First-principles data

| Formula | Space group | Case | Method | Remark | Work function [eV] | experiment |
|---|---|---|---|---|---|---|
| PdAs2 | - | (001) surface slab, ≈9 Å thick, As → Bi substitution at the outermost As sites | PBEsol | - | 4.37 | - |
| monoclinic NiPt2Co4(100) surface | C2/m | film 4.2 angstroms in thickness | PBEsol | - | 4.95 | - |
| hexagonal BaSi2(11-20) surface | P6/mmm | film 6.2 angstroms in thickness | PBE+D3 | - | 3.32 | - |
| monoclinic WNbSe3S | Cm | two-dimensional crystal, 2-layer slab | PBE+D3(BJ) | - | 5.52 | - |
| TiSi2 | - | (001) film, about 9 Å thick, with Zr for the outermost Ti | PBE | - | 3.44 | - |
| beta′-ZnCu(110) surface | - | film 14.7 angstroms in thickness | revPBE+D3(BJ) | - | 4.47 | - |
| WTe2 | - | substitutional Sc on the W site (Sc(W)) in a sheet, substitution level 1/12 | LDA | - | 4.93 | - |
| B33 ZrNi | Cmcm | (010) surface, 19.7 Å film | PBEsol | - | 3.65 | - |
| monoclinic TiZr2HfSe8 | P2/m | two-dimensional crystal, 2-layer slab | rev-vdW-DF2 | - | 5.55 | - |
| AgCuNiSn | Pmn21 | (100) surface, 8.7 Å film | PBEsol | - | 4.63 | - |
| tetragonal CrNbC(100) surface | P4/nmm | film 4.6 angstroms in thickness | PBEsol | doubtful | 4.04 | - |
| monoclinic SnTiS4 | P2/m | two-dimensional crystal, 1-layer-thick film | LDA | doubtful | 6.50 | - |
| rhombohedral Bi(0001) surface | R-3m | film 15.5 angstroms in thickness | PBEsol | - | 4.13 | Bi (R-3m): work function = 4.25 eV (photoelectric) |
| tetragonal NiPtMnFe3(110) surface | P4mm | film 3.6 angstroms in thickness | PBEsol | - | 4.70 | - |
| tetragonal Bi2O2Se(100) surface | I4/mmm | film 5.8 angstroms in thickness | PBE0 | - | 4.57 | - |
| WC-type NbN(11-20) surface | - | film 11.7 angstroms in thickness | LDA | - | 4.32 | NbN (phase not stated): work function = 3.92 eV |